First-principles data

Compound & Symmetry & System & Theory & Remark & Result \\
\hline
reaction Ta(NH3)Cp2* → Ta(NH2)Cp2* + H* on N-terminated ε-TaN(10-11) & - & - & r2SCAN+rVV10//rev-vdW-DF2 & this method puts whole depositions too far uphill & ΔE of reaction with adsorbates at infinite separation -1.15 eV \\
AsH3 on rutile TiO2(110) with a chlorinated surface of 2.6 terminal and 2.6 bridging Cl per nm² & - & molecular adsorbate, areal density 0.87 nm⁻² & HSE06-D3//r2SCAN+rVV10 & not checked against measurements; depends on the slab's thickness & E_slab+ads − E_slab − E_ads,free -1.02 eV \\
α-quartz GeO2 & P3_121 & Y-on-Ge substitution complexed with an Y-on-Ge substitution, charge -1, spin 1/2, about C1 symmetry, nucleus: O with 2 Ge at 1.74 to 1.75 Å, 2.65 Å from the atom with the most spin & r2SCAN on HSE06 geometries & this charge is never the stable one & nuclear quadrupole coupling constant of ¹⁷O -7.39 MHz; integrated spin magnetization in the atom's Voronoi volume 0.039 electrons \\
the reaction CHC* → C2* + H* on Al-terminated D023-ZrAl3(110) & - & - & harmonic transition-state theory on RPBE//rev-vdW-DF2 & - & lg(k_fwd/s⁻¹) at 200 °C 4.8; lg(k_fwd/s⁻¹) at 300 °C 6.3; lg(k_fwd/s⁻¹) at 400 °C 7.4; log10 kb (s⁻¹ per site, unit coverages) at 300 °C 8.2 \\
decomposition of *HCOOH to *HCO and *OH on C6H6-modified Mo(321) (C6H6 coverage 1.2 nm⁻²) & - & slab cell with a surface area of 1.67 nm² & r2SCAN+rVV10//rev-vdW-DF2 & the same calculation in rev-vdW-DF2 missed its lab check on clean surfaces' barriers & forward activation barrier from the adsorbed reactant 0.28 eV; reverse reaction barrier with respect to separately adsorbed products 2.11 eV \\
AlN & - & Na-on-Al substitution, total magnetic moment 2 μB for q = +2 and 3 μB for q = +1 & HISS & the spin is unsure; may be a broken-symmetry spin state; the carrier changes its orbital on the way; such barriers missed their lab check, and real ones can be far lower & classical h⁺ capture barrier (CCD curve crossing, q_initial = +1) 0.01 eV; Marcus activation energy for hole capture by the defect in charge state +1 0.01 eV \\
hydrogen-terminated 4H-SiC(0001) surface & - & reaction Cl(g) + H* → HCl(g) (abstraction by a radical) at a surface Si atom, A_cell = 0.98 nm² & r2SCAN+rVV10 & - & outward dipole moment change Δμ per cell after the reaction step, relative to the surface before it, excluding any gas-phase product -0.02 e Å \\
MFM capacitor at V = 0 (film: Pca21 ZrO2 (111), both electrodes: Ru (0001)) & - & 6 cation planes thick, hcp Ru strained to fit the film, abrupt single-domain model, polarization counted from cubic fluorite, with 1 O added for each outermost cation at its top interface & TASK on r2SCAN+rVV10 geometries & not checked against measurements; such voltages were far off in lab checks, mostly with the wrong sign & internal bias voltage at zero displacement field (top minus bottom electron barrier height) 0.66 V \\
ferroelectric orthorhombic HfO2 & - & Sc-on-Hf substitution complexed with a Si-on-Hf substitution, charge 0, spin 1/2, about C1 symmetry, nucleus: Si with 6 O at 1.77 to 1.87 Å, part of the defect, 1.77 Å from the atom with the most spin & PBEsol on HSE06 geometries & a lower, rearranged state exists; the electron may be partly the host's own & integrated spin magnetization in the atom's Voronoi volume -0.010 electrons \\
silicon vacancy close to the Si(001)/Si2N2O interface & - & 0.9 Å into the Si from interface 2, at a site bonded to 1 N + 1 O + 2 Si & DFT (r2SCAN) & one site in one model; one charge is only metastable; a broken-symmetry spin state; the same calculation in HSE06 missed its lab check & (+1/0) charge transition level above the Si VBM -0.16 eV \\
W & Im-3m & random substitution of tungsten by chromium, concentration of 25.0 per 100 host sites & DFT (PBEsol) & - & mass density 17.2 g/cm³; volumetric strain with respect to the ideal crystal with an equal number of sites (error bar of at least 0.5 percentage points) -6.3 % \\
rhombohedral perovskite AlLaO3 & - & interstitial Ru (Ru_i) diffusion, path: the lowest for long-range travel, charge +1 & DFT (r2SCAN) & rough, as the host's stress is far from linear; a rival form or path lies close; the supercell may bias an open shell's anisotropy; an unconfirmed saddle; depends on the cell's size; not checked against measurements & biaxial strain sensitivity of the activation energy for migration, (001) plane, tension positive 9 meV/%; lower limit over orientations of the slope of hopping barrier versus tensile strain, uniaxial loading along [100] -109 meV/%; (∂Em/∂ε)_max over orientations, uniaxial stress along [100], tension positive 131 meV/% \\
near-interface C_O after H addition in a stack of amorphous Al2O3 on (001)-oriented bixbyite In2O3 & - & within non-crystalline Al2O3, 0.4 Å from interface no. 1 & HISS & one site in one model; one charge is only metastable; the passivant doesn't stay bonded at the defect; the defect moves or rebonds away from this site; includes a wider rearrangement of the stack; an unsure charge correction; the same calculation in HSE06 missed its lab check & charge-transition level (+5/+4) above the valence band edge of bixbyite In2O3 4.95 eV \\
GaP & F-43m & silicon on the phosphorus sublattice at the Ga-core 90° Shockley partial dislocation, Burgers vector 1/6⟨112⟩, line along ⟨110⟩, glide plane (111), core structure: glide set, with the double-period reconstruction, one defect per 15.4 Å of line & HSE06 on r2SCAN geometries & the same calculation in r2SCAN missed its lab check in Si; includes the potential of a charged line, which depends on the cell & segregation energy to the dislocation with EF at VBM + 0.75 eV, sign chosen so that positive means attraction 1.00 eV; segregation energy to the dislocation with EF at VBM + 1.72 eV, sign chosen so that positive means attraction 0.24 eV \\
amorphous 3:2:1 indium-gallium-zinc oxide & - & O atom (bonded to 1 In, 1 Ga and 1 Zn; 2.96 Å from the defect) at an O vacancy (charge 0; the missing O was bonded to 2 In, 1 Ga and 1 Zn; nearest metals Ga at 1.5 Å, In at 2.1 Å, In at 2.6 Å, Zn at 2.9 Å and Zn at 3.0 Å) & HSE06 on r2SCAN geometries & such values missed their lab check; a learned potential made the glass & ¹⁷O quadrupole coupling constant (C_Q) 4.39 MHz \\
pristine GaN(10-10) & - & ordered monolayer of the sulfonic acid C10H5F17O3S (R-SO3H → RSO3* + H*, R = 1H,1H,2H,2H-perfluorodecyl, H* on a surface anion), 2.03 molecules/nm², 1 per cell & rev-vdW-DF2 & this kind of calculation missed its lab check; such changes were mostly too negative & work function shift ΔΦ on coating (vacuum-level step, excluding band bending) 0.45 eV \\